First-principles data

Compound; Space group; System; Method; Magnetic moment [μB/atom]
Br2 Cl4 K2 Mn1; I4/mmm; uniaxial strain ε = +2.4% along [001]; PBEsol+SOC; 0.33